## monoclinic Bi₂In₃SbTe₉ [Cm], 2D slab, 1L
r2SCAN+D3(BJ) results
remark: doubtful
E_vac − E_VBM: 5.4 eV

## triclinic CaSn₂S₅ [P1̄], (010)-oriented surface, film thickness 12.8 Å
vdW-DF results
E_vac − E_VBM: 6.0 eV

## Sr2ZnO3 [C2/c], (001) surface, 11.8 Å film
hybrid DFT (HSE06) results
E_vac − E_VBM: 5.4 eV

## tetragonal CsLiMgS₂ [I4̄m2], (100)-oriented surface, film thickness 4.2 Å
HSEsol results
E_vac − E_VBM: 5.2 eV

## tetragonal CrSnO₄ [I4̄m2], (100)-oriented surface, film thickness 3.8 Å
r2SCAN+rVV10 results
E_vac − E_VBM: 6.6 eV

## orthorhombic CuPS [Pnma], (010)-oriented surface, film thickness 7.1 Å
DFT (LDA) results
E_vac − E_VBM: 5.4 eV

## orthorhombic MgNiO₃ [Pnma], (100)-oriented surface, film thickness 5.1 Å
r2SCAN+rVV10 results
E_vac − E_VBM: 6.4 eV

## Hg5SeTe4 [Cm], (010) surface, 6.8 Å film
hybrid DFT (HSE06) results
E_vac − E_VBM: 5.4 eV